Within r2SCAN, CoTh5Se4 (I4/m) is found to have a computed bandgap energy of 0.00 eV.
Within HSE06, perovskite YGaO3 (Pnma) is found to have a computed bandgap energy of 5.83 eV.
Ca2ZnAsN (P4/mmm) was studied in HSE06, where its computed bandgap energy equals 0.00 eV.
Within r2SCAN, CaNi5Si3 (Cmcm) is found to have a computed bandgap energy of 0.00 eV.
Na2W2O7 (Cmc21) was studied in HSE06, where its computed bandgap energy equals 3.56 eV.
Within PBE0, Ba8Sr23CaO32 (P4/mmm) is found to have a computed bandgap energy of 4.64 eV.
Zn2FeAl3O8 (R-3m) was studied in HSE06, where its computed bandgap energy equals 3.73 eV.
Within HSE06, Rb2Zn3S4 (Ibam) is found to have a computed bandgap energy of 3.82 eV.
TlAl7Si16O40(O2)4 (P1) was studied in HSE06, where its computed bandgap energy equals 5.05 eV.
NaTlTe (P4/nmm) was studied in HSE06, where its computed bandgap energy equals 1.69 eV.
Sn3Se3S (P21/m) was studied in r2SCAN+rVV10, where its computed bandgap energy equals 0.00 eV.
Within G0W0 with spin-orbit coupling, BiAl(BO3)2 (C2) is found to have a computed bandgap energy of 6.44 eV.
BiInSeS2 (P21/m) was studied in HSE06, where its computed bandgap energy equals 1.80 eV.
Within HSE06, LiCaAs (F-43m) is found to have a computed bandgap energy of 1.71 eV.
YIn8Ga16Al7O48 (C2) was studied in r2SCANh, where its computed bandgap energy equals 3.65 eV.
Within r2SCANh, Mg7Hg4Zn4GeS16 (I-4) is found to have a computed bandgap energy of 1.20 eV.